When a Hf atom occupying a vanadium lattice site (Hf_{V}) (site 2 of 2) in V2WMoSi8 (P2/m, no. 10) (1 out of 4) is calculated with r²SCAN, the substitution energy is 0.84 eV.

We ran HSE on a neutral W vacancy in TiTaWRu (P4mm) (32-atom cell, from the pure elements) (remark: doubtful: it includes the strain energy of another functional's geometry) and found that its E_form is 3.00 eV.

When a thin film exposing the (001) face of ZrTaSi (thickness ≈ 7 Å, indices referred to the ordered cell, Ti substituted for the outermost Zr) is calculated with GGA-PBEsol, the electron work function is 3.92 eV.

We ran r²SCAN on a neutral In vacancy defect (Vac_{In}) (site 2 of 2) in Cu4In3AlO8 (P-3m1, no. 164) (48-atom supercell) and found that its total magnetization of the cell is 3 μB and its maximum local spin moment is 0.240 μB.

When a (111) film of MoO2 (about 8 Å thick, with Se for the outermost O) is calculated with HSEsol, the maximum local spin moment is 1.397 μB.

We ran LDA on a neutral K vacancy in RbKCd2As2 (P4mm) (24-atom cell, from the pure elements) (remark: doubtful: it includes the strain energy of another functional's geometry) and found that its E_form is 1.78 eV.

When a neutral Sc vacancy (14-fold site) in Y2Sc2O (P4/mmm) (30-atom cell) is calculated with GGA-PBEsol, the average DOS within approximately ±0.4 eV of the Fermi level is 1.176 states/eV per atom.

We ran r²SCAN on MnRuCoGa (F-43m) and found that its average DOS within approximately ±0.2 eV of the Fermi level is 1.005 states/eV per atom, its mean Fermi velocity ⟨vF⟩ is 1.456 10⁵ m/s, its spin polarisation in the vicinity of the Fermi level is 77.05 % and its maximum local spin moment is 3.033 μB.

We ran MACE-MPA-0+D3(BJ) (machine-learned potential) on Bi3SbSe4Cl4 (Cm, no. 8) and found that its K0 is 17 GPa.

We ran r²SCAN on palladium(II) selenide (P42/mmc, no. 131) and found that its lattice parameter a is 3.674 Å and its unit cell dimension c is 6.482 Å.

When a P atom occupying a Ge lattice site (P_{Ge}) in magnesium orthogermanate (Fd-3m, no. 227) (1 out of 8) is calculated with GGA-PBEsol (remark: doubtful), the total magnetization of the cell is 0.266 μB and the maximum local spin moment is 0.007 μB.

When a Se atom occupying a Te lattice site (Se_{Te}) in CuZn2GaTe4 (I-42m, no. 121) (1 out of 20) is calculated with r²SCAN, the lattice parameter a is 6.051 Å, the unit cell dimension c is 12.07 Å, the mean distance between the dopant and its 4 nearest neighbours is 2.480 Å and the change in average atomic volume is -1.082 %.

We ran r²SCAN on the (0001) surface of Ir4Co (R-3m) (10.8 Å film) and found that its surface energy per unit area is 2.59 J/m2.

When a sheet of HfSnS4 (Pmc21) (2 layers) is calculated with vdW-DF-cx, the calculated electronic band gap is 0.27 eV.

When a Fe atom occupying a Zn lattice site (Fe_{Zn}) in copper zinc tin sulfide (I-42m, no. 121) (1 out of 4) is calculated with SevenNet-l3i5 (machine-learned potential), the substitution energy is 0.90 eV.

When Na5GaGe2 (P21/m, no. 11) is calculated with r²SCAN, the lattice parameter a is 5.587 Å, the b is 9.227 Å and the unit cell dimension c is 8.240 Å.

When a Cd atom occupying a Ga lattice site (Cd_{Ga}) in ScAuGa (P-6m2, no. 187) (1 out of 12) is calculated with GGA-PBEsol, the average DOS within approximately ±0.4 eV of the Fermi level is 0.532 states/eV per atom.

When a Mo atom occupying a vanadium lattice site (Mo_{V}) in Sc2VRh5B2 (P4/mbm, no. 127) (1 out of 4) is calculated with GGA-PBEsol, the substitution energy is 1.20 eV.

We ran HSE06+BSE on LuAP (Pm-3m, no. 221) and found that its refractive index at λ = 589 nm from the Bethe–Salpeter equation is 2.175. Experiment gives LuAlO3 (Pnma) a refractive index of 1.94 (single crystal, at 365 nm, Ce-activated).

When Si substituting for Ga in In3Ga2AlAs6 (Pmm2) (1 in 4) is calculated with HSE (remark: doubtful: the cell isn't fully relaxed), the calculated largest Eg near the Fermi energy is 0.637 eV and the calculated E_gap (HOMO-LUMO) is 0.000 eV.

When the (010) face of Ca2PtAu (Amm2, no. 38) (7.8 Å thin film) is calculated with r2SCAN+SOC, the electron work function is 3.03 eV.

We ran HSE on the (001) face of TaTi4C5 (I4/m, no. 87) (6.5 Å thin film) and found that its electron work function is 3.97 eV.

When the (010) face of Ta2NbW3 (Cmmm, no. 65) (6.8 Å thin film) is calculated with HSE (remark: doubtful: it includes the strain energy of another functional's geometry), the surface energy per unit area is 3.22 J/m2.

When a neutral S vacancy (next to 4 Zn) in CdZn4S2Te3 (Cm) (30-atom cell, from the pure elements) is calculated with vdW-DF-cx (remark: doubtful: it includes the strain energy of another functional's geometry), the E_form is 3.28 eV.

When the (11-20) face of MgLaNi2P2 (P-3m1, no. 164) (5.9 Å thin film) is calculated with GGA-PBEsol, the electron work function is 3.81 eV.

When neutral antisite Ta on the Nb sublattice (Ta_{Nb}) in Ti5Ta2Nb (Fmm2, no. 42) (32-atom supercell) is calculated with r²SCAN, the average DOS within approximately ±0.4 eV of the Fermi level is 1.247 states/eV per atom.

When a thin film exposing the (100) face of NbIr2Cu (~8 Å slab cut parallel to the {110} planes of the tetragonal parent structure) is calculated with HSE, the calculated electronic band gap is 0.00 eV.

When the (11-20) face of CoAg3Cu2 (P3m1, no. 156) (4.1 Å thin film) is calculated with HSE, the electron work function is 4.19 eV.

When a thin film exposing the (010) face of Ti4Fe2As3 (approximately 11 Å in thickness, {10-10}-oriented in the parent hexagonal frame, hafnium in place of the outermost titanium) is calculated with r²SCAN, the calculated electronic band gap is 0.00 eV.

When a 2D form of LiCN4H2O (P-1, no. 2) (N = 2 layers) is calculated with HSE06+D3, the calculated electronic band gap is 5.59 eV.

When the (110) face of InSnI3 (C2/m, no. 12) (8.6 Å thin film) is calculated with r²SCAN, the ionization potential (IP) is 5.70 eV.

When Sr2Mg2Ag3AuZn2 (C2, no. 5) is calculated with PET-MAD-S 1.6 (machine-learned potential), the K0 is 48 GPa.